Calculated properties

FeV2SbO8 [Immm] was studied in r2SCAN+U, where its formation energy equals -2.08 eV per atom.